Computed values

## NaCaHoH6 (space group #174)
PET-OMat corrected by r2SCAN, by classical dynamics results
logarithm of the hydrogen ion conductivity (or its upper limit) at 600 K with 2% vacancies on the hydrogen sublattice: -1.16 log₁₀ of S/cm